DFT results

Q: What does band alignment in G0W0 (on r2SCAN's bands) give for the (0001) facet of Te4O9 (R-3)?
A: The ionisation energy by G0W0 is 7.99 eV and the electron affinity by G0W0 is 3.78 eV.

Task: estimate the band alignment in G0W0 (on r2SCAN's bands) result for the (110) surface of SnGeO4 (Cmmm) (remark: from the mean of two faces 0.4 eV apart; about 0.7 eV less on a face of like energy).
Answer: ionisation energy by G0W0 9.64 eV and electron affinity by G0W0 6.09 eV

Task: estimate the band alignment in G0W0 (on r2SCAN's bands) result for the (100) surface of ZrSnO4 (Cmmm).
Answer: ionisation energy by G0W0 8.92 eV and electron affinity by G0W0 at the most stable face 4.51 eV

Q: What does band alignment in G0W0 (on r2SCAN's bands) give for the (0 0 1) facet of Ruddlesden-Popper Ba2ZrO4?
A: The ionisation energy by G0W0 is 5.15 eV and the electron affinity by G0W0 at the most stable face is -0.06 eV.